Computed values

At the LAK level, K2NiF4-type Ca2GeO4 (remark: doubtful: it includes the strain energy of another functional's geometry) shows a ΔE relative to P21/c of 74.00 meV per atom.
At the DFT-PBEsol level, cubic HfO2 in Fm-3m shows a ΔE relative to P21/c of 69.46 meV per atom.